First-principles data

Compound, Space group, Functional, Remark, Enthalpy of formation [eV atom⁻¹]
Sn4PbSi3, R3m, r2SCAN meta-GGA, -, 0.23
BaLiN, P42/mmc, PET-OMat-S (machine-learned potential), -, -0.41
Ag2PdS2, Cmc21, DFT-LDA, doubtful: it includes the strain energy of another functional's geometry, -0.16
ordered Mg0.5Zn0.5O, R-3m, HSE06 hybrid DFT, doubtful: it includes the strain energy of another functional's geometry, -2.14
Ba2NaOSb, P4/mmm, DFT (PBEsol), -, -1.55
B3GaInP5, Cm, DFT (PBEsol), -, -0.14
GaRb2Se6Tl, Cm, HSE06 hybrid DFT, -, -0.51
Dy4Ni4BiSb3, P-43m, DFT (PBEsol), -, -0.81
Sc3SeW2, Immm, HSE06 hybrid DFT, -, 0.23
PPbTa, P4/nmm, DFT (PBEsol), -, 0.35
Mo2N3Ta, R32, MS-B86bl, -, -0.43
LiVF6, Fm-3m, r2SCAN meta-GGA, -, -3.04
AgCuF6, R-3, r²SCAN+D4, -, -1.42
In5P4Sb, I-4m2, DFT (PBEsol), -, -0.15
AuF2Na, P21/m, optB86b-vdW, doubtful: it includes the strain energy of another functional's geometry, -1.66
ordered In0.625Ga0.375N, Cm, PET-OMAD-S (machine-learned potential), -, -0.19
ordered Sn0.25Si0.375Ge0.375, Cm, vdW-DF3-opt2, -, 0.07
Rb2Se3Si, P-1, r2SCAN meta-GGA, -, -1.15
AuCs5O2Se, P4/mmm, DFT (PBEsol), -, -1.07
BBrCd2ClO3Rb, R3, MACE-MPA-0 (machine-learned potential), -, -1.78
Ag3I4Li, I-42m, TM, doubtful: it includes the strain energy of another functional's geometry, -0.53
GeNa2PbSeTe3, Cm, r²SCAN+rVV10, -, -0.63
HfNiSi, P4/nmm, r²SCAN+rVV10, -, -0.88
Ti3Mo, Cmmm, HSE06 hybrid DFT, doubtful: it includes the strain energy of another functional's geometry, 0.03
KNa2Au3P2, R-3m, r²SCAN+SOC, -, -0.52
Ba3Al2Zn, P4/mmm, r²SCAN+D4, -, -0.06
Al3La2Si, Pmm2, SevenNet-0 (machine-learned potential), -, -0.59
MgHgS2, R-3m, DFT (PBEsol), -, -0.77
AgPt3, Pmmm, HSE06 hybrid DFT, doubtful: it includes the strain energy of another functional's geometry, 0.01
HfNbSi2C4, P3m1, DFT (PBEsol), -, 0.00
HfTa3CN3, P3m1, SevenNet-l3i5 (machine-learned potential), -, -1.15
Rh3Sb, P63/mmc, HSE06 hybrid DFT, doubtful: it includes the strain energy of another functional's geometry, -0.38